Simulation summary

Q: What does HISS give for a C$_{i}$ center in alpha-Al$_2$O$_3$ (R$\bar{3}$c) (M$_{tot}$ = 1 μ_B at q = +1, M$_{tot}$ = 0 μ_B at q = 0, metastable state at q = +1) (remark: one charge is never the lowest (negative U); such values missed their lab check)?
A: The classical (Franck-Condon) emission energy for radiative electron capture at charge +1 is 3.54 eV, the vertical photoionisation energy for electron release from charge state 0 is 6.72 eV, the vertical optical emission energy, defect to valence band, charge 0 before capture is 2.73 eV and the vertical photoionization energy for hole emission from charge state +1 is 5.90 eV.

Task: estimate the HSE06 result for As on O's site in α-quartz SiO2 (P3221) (net spin 1 μB at charge 0 and 0 μB at charge -1) (remark: a lower state was found; such energies were too low in their lab check).
Answer: classical (Franck-Condon) emission energy for radiative electron capture at charge 0 1.70 eV, vertical photoionisation energy for electron release from charge state -1 3.65 eV, vertical optical emission energy, defect to valence band, charge -1 before capture 4.18 eV and vertical photoionization energy for hole emission from charge state 0 6.12 eV

Task: estimate the r²SCAN result for interstitial Mo in monoclinic HfO2 (P21/c) (net spin 1 μB at charge -3 and 0 μB at charge -4) (remark: one charge is never the lowest (negative U); one charge would lose its carrier to a band; the host also self-traps holes; such energies were too low in their lab check).
Answer: vertical optical emission energy, defect to valence band, charge -4 before capture 3.90 eV

Task: estimate the HISS result for a Ti$_{i}$ center in β-Si$_3$N$_4$ (P6$_3$/m) (M$_{tot}$ = 2 μ_B at q = 0, M$_{tot}$ = 1 μ_B at q = -1, metastable state at q = 0) (remark: one charge is never the lowest (negative U); such values missed their lab check).
Answer: classical (Franck-Condon) emission energy for radiative electron capture at charge 0 1.38 eV, vertical photoionisation energy for electron release from charge state -1 3.21 eV, vertical optical emission energy, defect to valence band, charge -1 before capture 3.42 eV and vertical photoionization energy for hole emission from charge state 0 5.25 eV

Q: What does HSE06 give for a Li$_{Ga}$ center in wurtzite GaN (P6$_3$mc) (total spin moment of 3 μB in the +1 charge state and 2 μB in the 0 charge state) (remark: the same atoms are lower as another defect; the spin is unsure; such energies were too low in their lab check)?
A: The classical (Franck-Condon) emission energy for radiative electron capture at charge +1 is 2.63 eV and the vertical photoionization energy for hole emission from charge state +1 is 0.58 eV.

Task: estimate the HSE06 result for the Ti$_{Si}$-V$_{C}$ associate in 4H-SiC (P6$_3$mc) (hk configuration, C(h) and Si(k) sites, total magnetic moment 1 μ_B for q = -1 and 0 μ_B for q = -2) (remark: such energies were too low in their lab check).
Answer: classical (Franck-Condon) emission energy for radiative electron capture at charge -1 0.30 eV, vertical photoionisation energy for electron release from charge state -2 1.17 eV, vertical optical emission energy, defect to valence band, charge -2 before capture 1.97 eV and vertical photoionization energy for hole emission from charge state -1 2.84 eV

Task: estimate the DD-r²SCAN result for a Cu$_{i}$ center in diamond cubic Si (total spin moment of 0 μB in the +1 charge state and 1 μB in the 0 charge state) (remark: such values missed their lab check).
Answer: classical (Franck-Condon) emission energy for radiative electron capture at charge +1 0.18 eV, vertical photoionisation energy for electron release from charge state 0 0.20 eV, vertical optical emission energy, defect to valence band, charge 0 before capture 0.95 eV and vertical photoionization energy for hole emission from charge state +1 0.97 eV